First-principles data

Within PBEsol, PbSb2O6 in P-31m is found to have a C44 of 40.48 GPa, a Hill-averaged Poisson ratio of 0.305, a longitudinal acoustic velocity (polycrystalline average) of 4.879 km/s, a polycrystalline shear wave velocity of 2.586 km/s and a Debye temperature from elastic constants of 351.3 K.
CuLiCl2 in P3m1 was studied in PBE, where its C44 equals 8.00 GPa.
ZrCu2MgC2 in P4/mmm was studied in MACE-MPA-0 (machine-learned potential), where its C44 equals 36.26 GPa and its Hill-averaged Poisson ratio equals 0.287.
MnFe2Co in P3m1 was studied in MEAM (force field), where its C44 equals 42.77 GPa, its Hill-averaged Poisson ratio equals 0.366, its longitudinal acoustic velocity (polycrystalline average) equals 5.519 km/s, its polycrystalline shear wave velocity equals 2.535 km/s and its Debye temperature from elastic constants equals 374.8 K.
ScGe2SbTe5 in P3m1 was studied in rVV10, where its C44 equals 25.67 GPa and its Hill-averaged Poisson ratio equals 0.279.
Within PET-OMAD-S (machine-learned potential), CaSr2Ba3K2 in R3m is found to have a C44 of 3.46 GPa, a max. Γ phonon freq. (computed cell) of 110.3 cm⁻¹ and an E_mix (ref. K2Ba3Sr3 and K2Ba3Ca3, both R3m) of 8.996 meV atom⁻¹.
CrWNb2N2 in P4mm was studied in PET-OMat-S (machine-learned potential), where its C44 equals 107.0 GPa, its Hill-averaged Poisson ratio equals 0.289, its longitudinal acoustic velocity (polycrystalline average) equals 6.760 km/s, its polycrystalline shear wave velocity equals 3.680 km/s and its Debye temperature from elastic constants equals 533.2 K.
Within PET-OMat-S+D3(BJ) (machine-learned potential), MoCaO4 in I41/a is found to have a C44 of 33.18 GPa, a Hill-averaged Poisson ratio of 0.308, a longitudinal acoustic velocity (polycrystalline average) of 5.465 km/s, a polycrystalline shear wave velocity of 2.877 km/s and a Debye temperature from elastic constants of 407.0 K. As measured, MoCaO4 (I41/a) has a C44 of 36.9 GPa (tetragonal 4/m, single crystal), a Poisson's ratio of 0.286 (tetragonal, single crystal, 298 K, Hill average of single-crystal constants, adiabatic, ultrasonic pulse), a longitudinal speed of sound of 5.601 km/s (tetragonal, single crystal, 298 K, Hill average of single-crystal constants, adiabatic, ultrasonic pulse), a transverse speed of sound of 3.06 km/s (293 K, Hill average from single-crystal elastic constants) and a Debye temperature of 432.8 K (298 K, from elastic constants, Hill average from single-crystal elastic constants, ultrasonic pulse).